Crystal; Space group; Case; Theory; Remark; Result; measured
orthorhombic Na2ZnF4; Pbam; (111) slab; r²SCAN; -; γ_surf 0.50 J m⁻²; -
ZrPtCd; P63/mmc; -; r²SCAN; -; ΔE for the lowest-energy site swap of two unlike atoms 1.38 eV; -
monoclinic YTa3N6; P21/m; -; GGA-PBEsol; -; "volumetric mass density 10.64 g/cm³; energy above the lowest-energy combination of other phases 60 meV per atom"; -
cubic Ag3GeTe4; Pm-3m; (100) slab; r²SCAN; on the AgGeTe2 side of (100), next to Ge and Te; dissociative chemisorption energy of H2 with fragments on neighbouring sites at the r²SCAN level 0.51 eV; -
spinel mercury chromium sulfide; -; -; r²SCAN; -; cell volume per atom 19.5 Å³/atom; -
Zr3Rh; I-42m; no spin; r²SCAN; -; "volumetric mass density 7.59 g/cm³; cohesive energy of the solid 6.07 eV per atom; density of states at the Fermi level 1.22 per eV per atom"; Zr3Rh (amorphous): density = 7.5 g/cm³ (melt-spun metallic glass, nominal composition)
Zn3In2O6; P1; -; r²SCAN; -; "volumetric mass density 6.26 g/cm³; energy above the lowest-energy combination of other phases 42 meV per atom; cohesive energy of the solid 4.08 eV per atom"; -
K4OsO4; C2/m; -; r²SCAN; -; calculated band gap 0.92 eV; -